DFT results

Crystal & Space group & System & Functional & Remark & Result \\
\hline
CsGd(SO4)2 & R32 & - & r2SCAN & - & density 3.90 g/cm³; cohesive energy 5.00 eV/atom \\
tetragonal K$_{2}$CaTa$_{2}$O$_{7}$ & I4/mmm, #139 & - & r2SCAN & - & net moment 0.00 μB/atom \\
triclinic Cs$_{3}$NiO$_{2}$(O$_{2}$) & P1, #1 & - & r2SCAN+U & the magnetic order is undecided & largest atomic moment 0.75 μB; magnetisation 0.06 T; lead of parallel spins over the best other order 0.0 meV per magnetic atom \\
orthorhombic cesium metaphosphate (CsPO$_{3}$) & Pbcm, #57 & - & r2SCAN+rVV10 & - & density 3.47 g/cm³; cohesive energy 5.04 eV/atom \\
GeSiH2F6 & R3m & - & rev-vdW-DF2 & - & net moment 0.00 μB/atom \\
Na2AuAs & P3121 & - & r2SCAN & - & density 5.41 g/cm³; energy above competing phases 25 meV/atom; cohesive energy 2.67 eV/atom \\
hexagonal TmPt$_{2}$B & P6$_{2}$22, #180 & - & PBE & - & energy of formation -1.02 eV/atom \\
monoclinic AgMoF$_{8}$ & P2$_{1}$, #4 & - & r2SCAN+U & - & volume 16.6 Å³/atom \\
orthorhombic Li$_{3}$MnAgBi$_{2}$ & I2$_{1}$2$_{1}$2$_{1}$, #24 & - & r2SCAN+rVV10 & - & calculated band gap 0.62 eV \\
monoclinic Cr$_{2}$OF$_{3}$ & C2/c, #15 & - & r2SCAN+U & - & energy of formation -2.58 eV/atom \\
KZn4SbAs2 & R-3m, rhombohedral & - & r2SCAN & - & calculated band gap 0.06 eV \\
rhombohedral AlCrO$_{3}$ & R32, #155 & element: Cr & PBEsol+U+V & - & mean U by linear response 6.42 eV; mean V to the ligands by linear response 0.95 eV; d share of the valence-band top by PBEsol+U+V 17 % \\